Crystal	Case	Theory	Remark	Energy of the crystal that it was cut from relative to the bulk monoclinic (P21/c) phase [meV per cation]
slab model of the orthorhombic Pca21 HfO2 (001) surface (free-standing, 4 cation layers)	c-axis polarization, 2 H2O added to each side of the slab, in-plane cell area 26 Å²	r²SCAN on r²SCAN+rVV10 geometries	not checked against measurements	61.7
slab model of the orthorhombic Pca21 ZrO2 (111) surface (free-standing, 5 cation layers)	c-axis polarization, 1 HF added to each side of the slab, in-plane cell area 46 Å²	r²SCAN on r²SCAN+rVV10 geometries	not checked against measurements	50.0
slab model of the orthorhombic Pca21 Hf0.5Zr0.5O2 (111) surface (free-standing, 5 cation layers)	polar axis along c, alternating Hf and Zr planes, 5 H2O adsorbed per 45 Å² surface cell on each side	LDA on r²SCAN+rVV10 geometries	not checked against measurements	43.3